DFT results

Formula	Space group	System	Functional	Result
alpha-Al2O3	R-3c	interstitial Rh, charge +1, spin 1, about S6 symmetry	DD-PBE0 on HSE06 geometries	integrated spin density summed over all Al sites -0.03 electrons; integrated spin density summed over all O sites 0.49 electrons; integrated spin density summed over all Rh sites 1.54 electrons
aluminum nitride	-	complex formed by interstitial N and Si at the Al position, charge state +1, total spin 1/2, point group approx. Cs	PBEsol on HSE06 geometries	integrated spin density summed over all Al sites 0.07 electrons; integrated spin density summed over all N sites 0.91 electrons; integrated spin density summed over all Si sites 0.02 electrons